Calculated properties

Within r2SCAN, ordered Sr0.7Ca0.3 in P-1 is found to have a volume per atom of 52 Å³ per atom.